Calculated properties

Formula, Symmetry, System, Method, Remark, Result, expt.
sodium tellurate(VI), Cmcm, -, DFT (LDA), doubtful: it includes the strain energy of another functional's geometry, E_form -1.56 eV per atom, Na2TeO4 (phase not stated): formation enthalpy -313 kcal/mol (298 K)
CsBe₄Sb₃, P4/mmm, -, DFT-HSE06, doubtful, computed energy gap 0.22 eV, -
Co₂Pt₂NiAl, C2/m, uniaxial [001] strain of +1.5%, DFT-PBEsol, -, "near-Fermi-level density of states (DOS, window half-width ≈ 0.2 eV) 1.092 states/eV per atom; spin polarization P close to the Fermi level -58.32 %; maximum site-projected spin moment 1.536 μ_B; energy difference ΔE with respect to the unstrained lattice 2.061 meV per atom; σ_uniaxial (tensile > 0) 3.538 GPa", -
BaSrSbCl, R3m, -, DFT-HSE06, -, average volume per atom 38.0 Å³/atom, -
Ti₃TaAl₂C₂, P3̄m1, -, DFT-PBEsol, -, E_form -0.72 eV per atom, -
Mg₃SnPb₂As₃Sb₃, Cm, -, DFT-HSE06, -, average volume per atom 31.7 Å³/atom, -
MgZn₅Se₄Te₂, P31m, -, DFT-PBEsol, -, directionally averaged hole effective mass (harmonic mean) 0.264 mₑ, -
Sr₂TeBr₂, R3̄m, -, rev-vdW-DF2, -, electron effective mass m* 0.59 mₑ, -